Formula; Case; Functional; Remark; Result
amorphous gallium zinc oxide with an atomic Ga:Zn ratio of 2:1; O atom (bonded to 2 Ga and 1 Zn at 1.82 to 2.06 Å), non-defective cell, melt-quench realization 8; r2SCAN with semicore states; "such values missed their lab check; a learned potential made the glass; the sign means little, as η is near 1"; ¹⁷O quadrupolar coupling constant C_Q -5.34 MHz
amorphous In-Ga-Zn-O (In:Ga:Zn = 1:3:6); "O atom (bonded to 1 In, 1 Ga and 1 Zn; 2.39 Å from the defect) at interstitial H (charge +1; as a hydroxyl; nearest metals Zn at 2.2 Å, Zn at 2.4 Å, Ga at 2.4 Å, In at 2.7 Å and Zn at 2.8 Å)"; DFT-r2SCAN; "such values missed their lab check; a learned potential made the glass"; "¹⁷O quadrupolar coupling constant C_Q 4.81 MHz; ηQ 0.26"
amorphous InGaZnO4 (cooled at 270 K/ps); "O atom (bonded to 1 In, 1 Ga and 1 Zn; 2.51 Å from the defect) at an O vacancy (charge +2; the missing O was bonded to 1 In, 1 Ga and 1 Zn; nearest metals Zn at 1.9 Å, In at 2.2 Å, Zn at 2.5 Å, Ga at 3.1 Å and Zn at 3.4 Å)"; LAK on r2SCAN geometries; "such values missed their lab check; a learned potential made the glass; includes a lasting rearrangement of the glass"; ¹⁷O quadrupolar coupling constant C_Q 4.91 MHz
amorphous indium zinc oxide with an atomic In:Zn ratio of 5:1; "O atom (bonded to 3 In and 1 Zn; 2.75 Å from the defect) at an O vacancy (charge +2; the missing O was bonded to 2 In and 1 Zn; nearest metals Zn at 2.3 Å, In at 2.3 Å, In at 2.5 Å, Zn at 3.0 Å and Zn at 3.1 Å)"; LAK on r2SCAN geometries; "such values missed their lab check; a learned potential made the glass"; ¹⁷O quadrupolar coupling constant C_Q 2.38 MHz